First-principles data

Ru [P6₃/mmc], isolated 2.99 nm thick (0001) slab, slab of 14 atomic layers, ordered F adlayer (7.9 atoms/nm²) on the top surface by PBEsol on rescaled r²SCAN geometries (remark: not checked against measurements) -> adsorption energy per F atom (against ½ F2, negative if bound, without zero-point energy) -3.01 eV